When glassy Sb40Te14Se46 is calculated with DFT-r2SCAN (remark: a learned potential made the glass), the static dielectric constant is 34.2.
We ran r2SCAN+rVV10 on glassy 62.5SiO2·15Al2O3·10Y2O3·12.5CaO (remark: a learned potential made the glass) and found that its density is 3.048 g/cm³, its Young's modulus is 85.4 GPa, its mean coordination of the cations is 4.62, its mean bond length is 1.907 Å and its formation energy is -3.21 eV/atom.
When melt-quenched amorphous Co58Fe22Ta20 is calculated with DFT-r2SCAN (remark: a learned potential made the glass), the density is 11.00 g/cm³, the mean coordination is 12.6, the mean bond length is 2.617 Å and the formation energy is 0.0555 eV/atom.
We ran r2SCAN+rVV10 on glassy B40C60 (ρ = 2.597 g/cm³) (remark: a learned potential made the glass) and found that its Young's modulus is 364 GPa, its mean coordination is 3.84, its mean bond length is 1.587 Å, its formation energy is 0.435 eV/atom and its pressure is 5.2 GPa.
We ran r2SCAN+rVV10 on glassy Sb50Se50 (remark: a learned potential made the glass) and found that its density is 5.417 g/cm³, its Young's modulus is 21.7 GPa, its mean coordination is 2.64, its mean bond length is 2.701 Å and its formation energy is -0.127 eV/atom.
We ran r2SCAN+rVV10 on glassy Si26Te50S24 (remark: a learned potential made the glass) and found that its density is 3.850 g/cm³, its Young's modulus is 13.9 GPa, its mean coordination is 2.56, its mean bond length is 2.434 Å and its formation energy is -0.195 eV/atom.
We ran r2SCAN+rVV10 on amorphous Ti70Bi19La11 oxide (remark: a learned potential made the glass) and found that its density is 5.458 g/cm³, its Young's modulus is 99.3 GPa, its mean coordination of the cations is 5.97, its mean bond length is 2.111 Å and its formation energy is -3.07 eV/atom.
When glassy 91SiO2·9TiO2 is calculated with a learned potential, the density is 2.226 g/cm³, the number density is 65.00 atoms/nm³ and the mean coordination of the cations is 4.019.
We ran DFT-r2SCAN on glassy 68.4SiO2·31.6Al2O3 (remark: a learned potential made the glass) and found that its static dielectric constant is 5.67.
When glassy 58ZnO·22GeO2·20WO3 is calculated with DFT-r2SCAN (remark: a learned potential made the glass), the static dielectric constant is 10.7.
When glassy 68.4SiO2·19.7K2O·11.8B2O3 is calculated with r2SCAN+rVV10 (remark: a learned potential made the glass), the density is 2.246 g/cm³, the Young's modulus is 31.8 GPa, the mean coordination of the cations is 4.68, the mean bond length is 2.145 Å and the formation energy is -2.75 eV/atom.
When glassy 44.9Al2O3·37.7HfO2·17.4SrO is calculated with r2SCAN with HSE06's shift (remark: a learned potential made the glass), the calculated Tauc gap is 5.85 eV and the refractive index at 633 nm is 1.791.
We ran DFT-r2SCAN on glassy Ge49Sb15Se36 (remark: a learned potential made the glass) and found that its static dielectric constant is 23.6.
We ran r2SCAN with HSE06's shift on amorphous Ge10Se90 (remark: a learned potential made the glass) and found that its refractive index at 1550 nm is 2.584.
When glassy As50Sb17Te33 is calculated with r2SCAN+rVV10 (remark: a learned potential made the glass), the density is 5.514 g/cm³, the Young's modulus is 24.9 GPa, the mean coordination is 2.74, the mean bond length is 2.666 Å and the formation energy is 0.0923 eV/atom.
We ran r2SCAN with HSE06's shift on glassy Ge20Sb12Se68 (remark: a learned potential made the glass; this method failed a lab check: Tauc gap, between like materials) and found that its calculated Tauc gap is 1.57 eV.
We ran DFT-r2SCAN on glassy Si0.72Y0.23Al0.05O0.383N0.985 (remark: a learned potential made the glass) and found that its static dielectric constant is 11.7.
We ran r2SCAN with HSE06's shift on glassy 77.3SiO2·14.1B2O3·8.6Al2O3 (remark: a learned potential made the glass) and found that its calculated Tauc gap is 7.25 eV and its refractive index at 633 nm is 1.494.
When glassy Ag10Ge26Te27Se37 is calculated with r2SCAN with HSE06's shift (remark: a learned potential made the glass; this method failed a lab check: Tauc gap, between like materials), the calculated Tauc gap is 0.827 eV.
When glassy Si22C45H33 (at.%, ρ = 2.221 g/cm³) is calculated with r2SCAN+rVV10 (remark: a learned potential made the glass), the Young's modulus is 165 GPa, the mean bond length is 1.805 Å, the formation energy is 0.113 eV/atom and the pressure is 3.1 GPa.
When glassy Ge43Sb26Se31 is calculated with r2SCAN+rVV10 (remark: a learned potential made the glass), the density is 5.284 g/cm³, the Young's modulus is 37.7 GPa, the mean coordination is 3.20, the mean bond length is 2.583 Å and the formation energy is -0.000844 eV/atom.
When glassy 67ZnO·25MgO·8GeO2 is calculated with r2SCAN+rVV10 (remark: a learned potential made the glass), the density is 4.851 g/cm³, the Young's modulus is 97.6 GPa, the mean coordination of the cations is 4.23, the mean bond length is 1.972 Å and the formation energy is -1.89 eV/atom.
When glassy Si11.5As24Se36.8S27.7 is calculated with a learned potential, the density is 3.270 g/cm³, the number density is 33.30 atoms/nm³ and the mean coordination is 2.474.
When glassy Ge45As6Se49 is calculated with r2SCAN with HSE06's shift (remark: a learned potential made the glass; this method failed a lab check: Tauc gap, between like materials), the calculated Tauc gap is 0.897 eV.